Calculated properties

[r2SCAN] CuPdSnS4 in #74: mean atoms-in-molecules (AIM) basin volume for Cu = 14.3 Å3, mean atoms-in-molecules (AIM) basin volume for Pd = 14.7 Å3, mean atoms-in-molecules (AIM) basin volume for Sn = 14.4 Å3, mean atoms-in-molecules (AIM) basin volume for S = 22.6 Å3
[r2SCAN] BaMgAg in #62: mean atoms-in-molecules (AIM) basin volume for Ba = 31.5 Å3, mean atoms-in-molecules (AIM) basin volume for Mg = 16.4 Å3, mean atoms-in-molecules (AIM) basin volume for Ag = 44.9 Å3
[r2SCAN+rVV10] CH2N5Rb in Pnma: mean atoms-in-molecules (AIM) basin volume for Rb = 26.4 Å3, mean atoms-in-molecules (AIM) basin volume for C = 5.5 Å3, mean atoms-in-molecules (AIM) basin volume for N = 14.3 Å3, mean atoms-in-molecules (AIM) basin volume for H = 2.8 Å3
[r2SCAN] LiTbS2 in #166: mean atoms-in-molecules (AIM) basin volume for Li = 4.0 Å3, mean atoms-in-molecules (AIM) basin volume for Tb = 15.7 Å3, mean atoms-in-molecules (AIM) basin volume for S = 31.4 Å3
[r2SCAN] ZrRuAl2 in #123: mean atoms-in-molecules (AIM) basin volume for Zr = 17.7 Å3, mean atoms-in-molecules (AIM) basin volume for Ru = 25.6 Å3, mean atoms-in-molecules (AIM) basin volume for Al = 10.7 Å3
[r2SCAN] PdTeSe in #31: mean atoms-in-molecules (AIM) basin volume for Pd = 18.3 Å3, mean atoms-in-molecules (AIM) basin volume for Te = 27.1 Å3, mean atoms-in-molecules (AIM) basin volume for Se = 24.7 Å3
[r2SCAN] BaNiCuGe in #160: mean atoms-in-molecules (AIM) basin volume for Ba = 28.9 Å3, mean atoms-in-molecules (AIM) basin volume for Ni = 17.6 Å3, mean atoms-in-molecules (AIM) basin volume for Cu = 16.8 Å3, mean atoms-in-molecules (AIM) basin volume for Ge = 22.3 Å3
[r2SCAN] LiAgSnCl6 in #163: mean atoms-in-molecules (AIM) basin volume for Li = 3.6 Å3, mean atoms-in-molecules (AIM) basin volume for Ag = 19.9 Å3, mean atoms-in-molecules (AIM) basin volume for Sn = 12.6 Å3, mean atoms-in-molecules (AIM) basin volume for Cl = 29.2 Å3
[r2SCAN+rVV10] C12H12ClFN2O3 in #2: mean atoms-in-molecules (AIM) basin volume for C = 8.9 Å3, mean atoms-in-molecules (AIM) basin volume for H = 6.2 Å3, mean atoms-in-molecules (AIM) basin volume for O = 15.7 Å3, mean atoms-in-molecules (AIM) basin volume for N = 11.5 Å3, mean atoms-in-molecules (AIM) basin volume for Cl = 30.7 Å3, mean atoms-in-molecules (AIM) basin volume for F = 17.0 Å3
[r2SCAN] VMoAl in #63: mean atoms-in-molecules (AIM) basin volume for V = 11.5 Å3, mean atoms-in-molecules (AIM) basin volume for Mo = 20.3 Å3, mean atoms-in-molecules (AIM) basin volume for Al = 11.8 Å3
[r2SCAN] Nb3W4Cr in #123: mean atoms-in-molecules (AIM) basin volume for Nb = 14.0 Å3, mean atoms-in-molecules (AIM) basin volume for W = 18.7 Å3, mean atoms-in-molecules (AIM) basin volume for Cr = 11.6 Å3
[r2SCAN+rVV10] KNaRuCl6 in P-31c: mean atoms-in-molecules (AIM) basin volume for K = 21.3 Å3, mean atoms-in-molecules (AIM) basin volume for Na = 9.2 Å3, mean atoms-in-molecules (AIM) basin volume for Ru = 12.5 Å3, mean atoms-in-molecules (AIM) basin volume for Cl = 33.1 Å3